Calculated properties

[r2SCAN + SOC] cubic ordered In0.125Ga0.875As (F-43m) (remark: The undoped crystal's own electrons and holes change the coefficient by 10 μV/K or more up to 10¹⁸ per cm³ at 900 K, and the second set's often at heavier doping and lower temperature too. Those values hang on the gap, and on giving electrons and holes the same relaxation time. r2SCAN usually makes a gap too narrow. HSE06 gives these bands a gap of 1.00 eV): intrinsic conductivity per unit relaxation time (σ/τ) at T = 600 K = 0.012 ×10¹⁸ per Ω m s, intrinsic conductivity per unit relaxation time (σ/τ) at T = 900 K = 0.14 ×10¹⁸ per Ω m s
[r2SCAN + SOC] trigonal Li3PrBi2 (P-3m1) (remark: The undoped crystal's own electrons and holes change the coefficient by 10 μV/K or more up to 10²⁰ per cm³ at 300 K, up to 10²⁰ at 600 K and up to 10²⁰ at 900 K, and the second set's often at heavier doping and lower temperature too. Those values, of which some even have their sign reversed, hang on the overlap, and on giving electrons and holes the same relaxation time. r2SCAN can close a real gap. In the DFT code and without spin-orbit coupling, HSE06 gives these bands no gap): intrinsic conductivity per unit relaxation time (σ/τ) at T = 300 K = 38 ×10¹⁸ per Ω m s, intrinsic conductivity per unit relaxation time (σ/τ) at T = 600 K = 40 ×10¹⁸ per Ω m s, intrinsic conductivity per unit relaxation time (σ/τ) at T = 900 K = 45 ×10¹⁸ per Ω m s